{"compound": "unsupported (201) nanosheet comprising 8 cationic layers of antipolar Pbca-Hf0.5Zr0.5O2", "system": "indexed using lattice parameters 10.0, 5.2 and 5.1 Å, alternating planes of hafnium and zirconium, uptake of 6 H2O per 75 Å² cell on each face", "method": "r²SCAN+rVV10", "remark": "not checked against measurements; some molecules are loosely bound and turn easily; sensitive to the arrangement of H", "average bond length of 3-fold coordinated O at the surface with the lower vacuum level [angstrom]": 2.10, "average Bader charge QB of oxygen with 3 neighbouring cations at the face where the vacuum level is lower [e]": -1.31, "mean bond length of OH with 1 nearest-neighbour cation at the face of lower vacuum energy [angstrom]": 2.06, "average Bader charge of OH bonded to 1 cation on the surface with the lower vacuum level [e]": -0.69, "average bond length of 2-fold cation-coordinated OH at the termination with the lower vacuum level [angstrom]": 2.18, "average net Bader charge of OH with 2 cation neighbors at the lower-vacuum-level surface [e]": -0.70}
{"compound": "unsupported (211) nanosheet comprising 5 cationic layers of antipolar Pbca-HfO2", "system": "indexed with a = 10.0 Å, b = 5.2 Å, c = 5.0 Å, 4 × (O → 2 F) per 89 Å² surface cell on each side", "method": "r²SCAN+rVV10", "remark": "not checked against measurements", "average bond length d_avg of surface O coordinated to 3 metal atoms [angstrom]": 2.12, "Bader partial charge averaged over surface oxygen atoms bridging 3 cations [e]": -1.29, "average bond length d_avg of surface O coordinated to 4 metal atoms [angstrom]": 2.17, "Bader partial charge averaged over surface oxygen atoms bridging 4 cations [e]": -1.33}